Computed values

Ni2Al3 in P-3m1, off-center F on Al's site, the 1a Al site
functional: PBEsol
remark: not checked against measurements; a lower pair with a displaced host atom isn't counted; only metastable, as the same atoms are lower as a pair
relative formation energy of F (most stable site = 0) under extreme Ni-rich conditions, at which a native defect forms at no energy cost: 2.89 eV

indium gallium oxide (amorphous, 1 In per 5 Ga), O atom (bonded to 2 In and 1 Ga; 2.96 Å from the defect) at an O vacancy holding one H (charge -1; as H on metal; the missing O was bonded to 1 In and 2 Ga; nearest metals Ga at 1.3 Å, Ga at 2.0 Å, In at 2.2 Å, Ga at 3.5 Å and Ga at 3.6 Å)
functional: r²SCAN
remark: such values missed their lab check; a learned potential made the glass; metals trap two of the electrons, and in HSE06 such forms are almost never as stable as charge +1
electric quadrupole coupling constant C_Q of the O-17 nucleus: 5.48 MHz
electric-field-gradient (EFG) asymmetry η: 0.47

an O vacancy holding one H in amorphous In-Ga-Sn oxide (In:Ga:Sn = 4:1:1)
functional: HISS
remark: a learned potential made the glass; not checked against measurements; leaves out levels buried in the valence band; some of its traps are shallow in r2SCAN, and may ionise in a larger cell
scatter (standard deviation) over sites of the occupied Kohn-Sham defect level, q = -1: 0.38 eV

amorphous In-Zn oxide (In:Zn = 5:1), In atom (bonded to 6 O at 2.11 to 2.24 Å), defect-free, quenched sample 7
functional: HSE06 on r2SCAN geometries
remark: such values missed their lab check, which had only other elements; a learned potential made the glass
¹¹⁵In quadrupolar coupling constant C_Q: 122 MHz

hydroxylated rutile SnO2(110), with 4.7 terminal OH and 4.7 bridging OH per nm², reaction O-H* + SnCl2 → O-SnCl* + HCl (first ligand exchange), 1.29 nm² cell
functional: rev-vdW-DF2//r2SCAN+rVV10
remark: r2SCAN+rVV10 missed its lab check on barriers; a lower path may exist; other bonds change too; sensitive to the slab's thickness
activation energy from the adsorbed state: 0.95 eV
Ea,overall incl. desorption (largest energy increase from any state to a later one): 1.29 eV

amorphous SiO2 with 4.1 F per nm², etch step (*O)2SiF2 + CF4(g) → (*O)SiF3 + *OCF3 (CF4 breaking the Si-O back bond; once the site has reacted with 1 HF), at the Si that starts bonded to F at 1.56, F at 1.57, O at 1.60 and O at 1.60 Å, whose 1.60 Å bond breaks, 1.45 nm² cell
functional: HSE06-D3(BJ)//r2SCAN+rVV10 with a CCSD(T) cluster correction
remark: not checked against measurements; one patch of a glass that a learned potential made; one site of one small amorphous model; the surface is metastable, as it has a lower form
energy change on adsorption of the intact reactant (negative if bound): -0.19 eV
product energy relative to the separated reactants: -0.22 eV

HfO2-on-silicon system with (001) substrate orientation, Si atom (bonded to 1 B at 2.04 Å and 3 Si at 2.35 to 2.37 Å; bonded to the added B; 1.8 Å into the Si from the interface) at a Si dangling bond (backed by two Si and one O) with B in place of the Si (charge 0; 1.1 Å into the Si from the interface) in a stack
functional: PBEsol ΔSCF on HSE06 geometries
remark: atoms' shifts narrowly missed their lab check; one small model of the interface; the frozen core made Si's shifts 12% too large in test molecules
ΔEB(Si 2p) referenced to the mean EB inside the Si without the defect: -0.42 eV
Si 2p ΔBE (initial-state part, ref. mean BE inside the Si without the defect): -0.53 eV
final-state relaxation part of the Si 2p chemical shift vs. the average line inside defect-free silicon: 0.11 eV

tetragonal ruthenia in P42/mnm, no. 136, rutile-type, pulled along [100] with all other stress components at zero
functional: PBEsol
remark: the same calculation in r2SCAN missed its lab check; in r2SCAN an instability sets in before the peak
ideal tensile strength σ_ideal at the first Cauchy stress maximum: 46.6 GPa

O_i point defect near the interface of a-HfO2 on a-InGaZn4O7, 0.3 Å into amorphous HfO2 from interface 2, bonded to 1 O at charge +2 and to 1 Hf + 1 In + 1 Zn at charge -2
functional: HISS
remark: one site in one model; includes a wider rearrangement of the stack; not converged with the cell's size; its depth differs with its charge; the same calculation in HSE06 missed its lab check
(+2/+1) charge transition level above the a-InGaZn4O7 VBM: 1.08 eV

zb-BeO:Mg with Mg on 33.3% of cation sites, cell and ions relaxed to zero stress, single Be32Mg16O48 SQS cell
functional: r2SCAN+rVV10
mean Be charge state from Bader partitioning, positive for electron loss: 1.76 e
mean Mg charge state from Bader partitioning, positive for electron loss: 1.72 e
mean O charge state from Bader partitioning, positive for electron loss: -1.75 e

HfCp(NMe2)3 adsorbed on bare θ-TaN(0001), ending in Ta, molecularly adsorbed at 1.12 per nm²
functional: r2SCAN+rVV10
remark: partly dissociated, with a bond stretched by over 18%; the surface is metastable, as it has a lower form
E_def(surface): 0.42 eV
ΔE_def of the adsorbate: 8.74 eV
interaction energy of adsorbate and substrate frozen in their adsorbed geometries: -13.64 eV

bulk ZnF2 in P42/mnm, etch reaction ZnF2(s) + PEt3(g) → ZnF2(PEt3)(g)
functional: RPBE//r2SCAN+rVV10
remark: only r2SCAN+rVV10 has a lab check's verdict
total reaction energy per atom removed: 0.45 eV

amorphous In-Ga-Zn oxide (In:Ga:Zn = 3:1:2), In atom (bonded to 5 O; 3.23 Å from the defect) at an O vacancy (charge 0; the missing O was bonded to 1 In and 2 Zn; nearest metals Zn at 1.7 Å, Zn at 1.8 Å, In at 1.8 Å, In at 3.2 Å and Ga at 3.5 Å)
functional: HSE06 on r2SCAN geometries
remark: such values missed their lab check, which had only other elements; a learned potential made the glass
¹¹⁵In quadrupolar coupling constant C_Q: -206 MHz

gallium zinc oxide (amorphous, 5 Ga per 1 Zn), Zn atom (bonded to 4 O; to 5 O without the defect; 3.46 Å from the defect) at an O vacancy (charge 0; the missing O was bonded to 3 Ga; nearest metals Ga at 1.5 Å, Ga at 1.7 Å, Ga at 2.9 Å, Ga at 3.0 Å and Zn at 3.5 Å)
functional: HSE06 on r2SCAN geometries
remark: such values missed their lab check; a learned potential made the glass
⁶⁷Zn quadrupolar coupling constant C_Q: 40.1 MHz

Pca2_1 ZrO2 (010) slab in vacuum (6 cation layers), polarization along c, H2O adsorbed on both sides, 4 per side per 27 Å² surface cell
functional: r2SCAN+rVV10
remark: the same calculation in HSE06 missed its lab check; some molecules are loosely bound and turn easily; sensitive to the arrangement of H; the k-mesh can miss a band edge
IE from the bulk valence band edge (two-face mean): 7.83 eV

cubic Y2O3 in Ia-3, Ni on Y's site, charge 0, spin 1/2, on the Y site with 6 O at a mean 2.28 Å, about Ci symmetry, nucleus: O with 1 Ni at 2.00 Å and 3 Y at 2.34 to 2.35 Å, 2.0 Å from the atom with the most spin, mean of 2 alike
functional: PBEsol on HSE06 geometries
isotropic hyperfine parameter a for ¹⁷O: -6.06 MHz
uniaxial hyperfine constant b of the oxygen-17 nucleus (A∥ = a + 2b): 0.91 MHz
electric quadrupole interaction constant eQV_zz/h of O-17: -5.87 MHz
net spin within the atom's Voronoi cell: -0.007 electrons

anatase-type TiO2–SiO2 superlattice with (001) stacking, stacking 2/1, fully relaxed, space group C2/c, a ≤ b along ideal anatase axes, single-domain state at 0 K, cell shape and size fixed
functional: LDA
remark: the same calculation in r2SCAN+rVV10 missed its lab check
out-of-plane dielectric constant between fields of ±1 MV/cm: 12.8
induced polarization perpendicular to the layers at E = 1 MV/cm: 1.04 μC/cm2
stored energy density ∫E dP from 0 to 1 MV/cm normal to the layers: 0.52 J/cm³

2H-WSe2 in P63/mmc, P on Se's site, net spin 1 μB at charge 0 and 0 μB at charge -1
functional: HSE06
trap level Et − Ev (0/1−): 0.13 eV
trap depth Ec − Et (0/1−): 1.31 eV

the reaction HfCpCl3* → Hf(cyclo[CCHCHCHCH])Cl3* + H* on Si-terminated HfSi(210) (axes b < c < a)
functional: RPBE//rev-vdW-DF2
remark: the barrier may be too low, as DFT didn't follow the whole path
activation energy (Ea) relative to the adsorbed reactant state: 0.89 eV
transition-state energy referenced to the vapour-phase reactant: 0.42 eV

indium zinc oxide (amorphous, 2 In per 1 Zn), O atom (bonded to 3 In and 1 Zn; 2.54 Å from the defect) at interstitial H (charge -1; as H on metal; nearest metals Zn at 2.0 Å, In at 2.0 Å, Zn at 2.0 Å, Zn at 2.3 Å and Zn at 3.1 Å)
functional: r²SCAN
remark: not checked against measurements; a learned potential made the glass; it may ionize in a larger cell; usually not the lowest form at this charge; without the cell's charged background, about 0.2 eV higher per unit of positive charge; with the core hole its sign may differ
initial-state O 1s core-level shift (CLS) from the mean O binding energy in the defect-free film: 0.00 eV
initial-state chemical shift of the O 1s XPS binding energy from the same atom's defect-free value: -0.21 eV

cubic nickel monoaluminide in Pm-3m, no. 221, off-center F_Ni paired with off-center O_Ni, CsCl-type, supercell with 108 lattice sites
functional: PBEsol on rescaled r2SCAN geometries
remark: not checked against measurements; may include binding to the vacancies beside the guests; the two sharing one site, which wasn't tried, may be lower; the interaction reaches far, so further shells and periodic images may matter; only an order of magnitude, with no vibrational entropy
base-10 logarithm of the mass-action constant for pair formation at 100 °C (dilute solution, concentrations per host atom): 13.5
base-10 logarithm of the mass-action constant for pair formation at 400 °C (dilute solution, concentrations per host atom): 7.4

h-boron nitride, C_B-Be_B, at the experimental lattice constant, q = -1, point group Cs
functional: r²SCAN
average distance between the defect C atom and 2 neighboring N atoms: 1.386 angstrom
total spin magnetic moment: 1 μ_B

intermediate in the aqueous cleavage of the Si-C bond of SiF3-CH2CH2SiH3 (a cluster model of SiC or SiCO) by acid hydrolysis with H3O⁺, 3 further explicit waters, etchant at 1 mol/L, associative path; at this point: adduct
functional: ωB97M-V/SMD//B3LYP-D4
Wiberg bond index of the Si–C bond to the leaving group: 0.77
intrinsic atomic orbital (IAO) charge on the Si center: 1.95 e
IAO-derived partial atomic charge on the C being displaced: -0.73 e
WBI(Si–O, new bond): 0.33

Mo(PhEt)2 adsorbed on Mo(321) precovered with 5.4 CO per nm², 1.67 nm² cell, PhEt: ethylbenzene
functional: rev-vdW-DF2
remark: an adsorbate's ring lies on the surface, and has nearly left its metal
shortest Mo(adsorbate)–Mo(surface) bond length: 2.57 angstrom
d(C_ads–Mo_surf), shortest: 2.18 angstrom
maximum C-C bond length within the adsorbate: 1.54 angstrom
longest molybdenum-carbon bond length in the adsorbate: 2.67 angstrom

1−/2− redox pair of [NiCl4(H2O)2] in aqueous solution
functional: PBE0-D3(BJ)/SMD//B3LYP-D4 with 12 explicit outer waters
remark: the method's mean absolute error on like measurements is 0.19 V; a species may have a lower form
standard reduction potential vs. SHE: 2.21 V

perovskite BaZrO3 supercell of 8 formula units with 1 Ba replaced by Bi and another 1 by Na, lowest-energy configuration found, zero stress, space group Pm
functional: PBEsol
remark: not checked against measurements; its force constants are noisier than usual
lowest optical phonon frequency at q = 0 (40-atom cell, no non-analytic correction): 38 1/cm
frequency of the highest zone-center optical mode (40 atoms per cell, no LO/TO splitting): 792 1/cm

gas-phase formation of Rh(OOH)(PF3)2 and HCl from RhCl(PF3)2 and H2O2 by protonolysis
functional: PBE0-D3(BJ)//ωB97X-D3(BJ)
remark: the same calculation in ωB97M-V missed its lab check on transition metals' reaction enthalpies
molar reaction enthalpy ΔrH at T = 298 K: 29.0 kJ/mol

gaseous GeMe3(OSiH3), name: trimethyl(siloxy)germane
functional: binary-encounter-Bethe (BEB) theory on G0W0 levels//ωB97X-D3(BJ)
remark: not checked against measurements
total ionization cross section at an incident electron energy of 12 eV: 0.404 Å²
total ionization cross section at an incident electron energy of 15 eV: 2.20 Å²
total ionization cross section at an incident electron energy of 20 eV: 6.75 Å²
total ionization cross section at an incident electron energy of 30 eV: 13.1 Å²
total ionization cross section at an incident electron energy of 50 eV: 18.0 Å²
total ionization cross section at an incident electron energy of 70 eV: 18.8 Å²

bcc W(110) / 4 atomic planes of W2N (fcc metal with ordered N in half of its octahedral holes)(001) / bcc W(110) junction, bottom-up layer order, 8:3:8 surface meshes in the common cell, largest strain 3%, in-plane misorientation of close-packed rows 8° between layers 1 and 2 and 8° between layers 2 and 3
functional: r²SCAN
remark: this method missed its lab check; an idealized interface; a layer is distorted or partly rebuilt; a lower structure may exist
work of adhesion of the interface between the lower W and the W2N layer: 5.17 J m⁻²

zinc-blende Si0.5Ge0.5, Ni_Si, an ordered alloy, charge -2, spin 1, about C3v symmetry, nucleus: Si with 4 Ge at 2.40 Å, 7.84 Å from the atom with the most spin, mean of 6 alike
functional: DD-PBE0 on HSE06 geometries
net spin within the atom's Voronoi cell: 0.012 electrons

elementary step Si3H8* → SiH3SiH2* + SiH3* on CoSi(100) (Co/Si termination) precovered with 8.5 Cl per nm², lateral cell area: 1.17 nm²
functional: optB88-vdW//rev-vdW-DF2
remark: the same calculation in rev-vdW-DF2 missed its lab check on clean surfaces' barriers; the surface itself rearranges; no saddle, and the path may rise further
E_max of the proposed path vs. gas-phase reactant: 2.14 eV

Ti(OiPr)4 adsorbed on bare Pd(111), molecularly adsorbed at 0.61 per nm²
functional: r2SCAN+rVV10
net Bader charge of the adsorbate: 0.08 e
Δφ upon adsorption: -1.54 eV